Computed values

Within transition-state theory on r²SCAN+rVV10, the reaction [C2H3O2]* + Mo(C6H6)2 → [C2H3O2]Mo(C6H6)* + C6H6 at a full inhibitor layer of acetic acid (bound by AcOH + OH* → C2H3O2* + H2O; 5.4 per nm²) on amorphous Al2O3 with 7.2 OH per nm² (1.11 nm² cell, gas at 10 Pa) (remark: not checked against measurements; a structure isn't fully relaxed; from a constrained structure, not a true saddle; one patch of a glass that a learned potential made; the reference layer relaxed to a lower form; the slab has a lower form; with estimated vibrations) is found to have a log10 of the reaction probability per impingement at T = 250 °C of -14.1. Within PBEsol on r²SCAN geometries, the intrinsic stacking fault on (111) in SiC [F-43m] (under 2% tensile biaxial strain in the plane) is found to have a potential energy offset for electrons across the fault, cation-face side minus anion-face side of 0.278 eV. the aqueous cleavage of the Si-C bond of Si(OH)3-CH2OH (a cluster model of a low-k film, as made or after a plasma) by water (3 additional explicit water molecules, pure water, associative mechanism) was studied in PBE0-D3(BJ)/SMD//B3LYP-D4 (remark: this method missed its lab check; in ωB97M-V/SMD it lies below a neighboring minimum, so is no barrier from that side), where its G_rel of the 1st TS (Si–O formation with 2-fold H transfer, 25 °C, separated reactants as reference) equals 74.9 kJ/mol. Within ωB97X-D3(BJ), the gas-phase reaction H2O + Si(NH2)4 → NH3 + Si(OH)(NH2)3 (second reactant: a molecular model of an amino group; surface modeled: silicon nitride) is found to have a molar activation entropy from infinitely separated reactants along the singlet reaction path at 1 bar and 298 K of -146.3 J/(mol K) and a zero-point energy correction to the activation enthalpy from separated reactants (singlet pathway) of 4.0 kJ/mol. Substitutional N on the O site in magnesia was studied in DD-RSH-CAM (remark: the carriers may be the host's own; a charge may not be stable; the host's gap may be too wide; this method missed its lab check), where its ε(+3/+1) − Ev equals 1.64 eV and its Ec − ε(+3/+1) equals 6.89 eV. the gas-phase dissociative ionization e⁻ + GaI2 → GaI⁺ + I + 2 e⁻ was studied in PBE0-D3(BJ)//ωB97X-D3(BJ) (remark: not checked against measurements), where its 0 K thermochemical threshold energy equals 10.22 eV. Within optB88-vdW//r²SCAN+rVV10, (cyclopentadienyl)tris(dimethylamido)hafnium adsorbed on a full inhibitor layer of 3-hexyne (bound by hexyne → C6H9* + ½ H2; 3.2 per nm²), less one molecule per cell, on clean Ru(0001) surface (1.57 nm² surface unit cell) (remark: not checked against measurements) is found to have a molecular adsorption energy (negative if bound) of -0.93 eV. Within r²SCAN, an In atom (bonded to 5 O at 2.03 to 2.24 Å) in amorphous In2O3 (defect-free, quenched sample 2) (remark: such values missed their lab check, which had only other elements; a learned potential made the glass) is found to have a QCC C_Q for In-115 of -172 MHz and an asymmetry parameter η of the electric field gradient tensor of 0.36. Within transition-state theory on ωB97M-V//PBE0-D3(BJ), the gas-phase reaction Rh(MeCp)(chd) + NH3 → Rh(NH2)(chd) + MeCpH (chd: 1,3-cyclohexadiene) (remark: not checked against measurements; the saddle lies below the separated products; the barrier from the reactants' complex may be much higher) is found to have a log10 of the reaction frequency per molecule (s⁻¹) in 100 Pa of co-reactant at 200 °C of -16.8, a log10 of the reaction frequency per molecule (s⁻¹) in 100 Pa of co-reactant at 300 °C of -13.5 and a log10 of the reaction frequency per molecule (s⁻¹) in 100 Pa of co-reactant at 400 °C of -11.1. the reaction MoCp(CO)2(NO)* → Mo(cyclo[CCHCHCHCH])(CO)2(NO)* + H* on Mo(110) precovered with 1.7 (Cp) per nm² (1.75 nm² cell) was studied in RPBE//rev-vdW-DF2 (remark: the barrier may be too high, as the path starts above the reactants' lowest state), where its transition-state level on the energy profile, with the gas-phase reactant as zero equals -0.60 eV. One N2 molecule in OSG network (SiCOH) of composition Si₂₂C₂₂O₃₃H₆₆ with as many CH3 groups as silicon atoms (most favorable site in one cell, center to nearest glass atom 2.39 Å before insertion, shortest contact after insertion 2.76 Å for N–H, no thermal motion) was studied in r²SCAN+rVV10 (remark: the glass is a bond-switching model), where its sum of the net Bader charges of the molecule's atoms equals -0.02 e, its bond length r of the molecule equals 1.112 Å, its largest single-atom displacement of the glass network equals 0.40 Å and its E_strain (glass) equals 0.03 eV. the isolated neutral K–Hg diatomic system (zero of energy at infinitely separated atoms, lowest electronic state obtained) was studied in scalar-relativistic r²SCAN (remark: not checked against measurements), where its pair interaction energy at an interatomic distance of 1.3 Å equals 51.71 eV, its pair interaction energy at an interatomic distance of 1.4 Å equals 35.80 eV, its pair interaction energy at an interatomic distance of 1.5 Å equals 25.12 eV, its pair interaction energy at an interatomic distance of 1.6 Å equals 17.86 eV, its pair interaction energy at an interatomic distance of 1.8 Å equals 9.385 eV and its pair interaction energy at an interatomic distance of 2 Å equals 5.132 eV.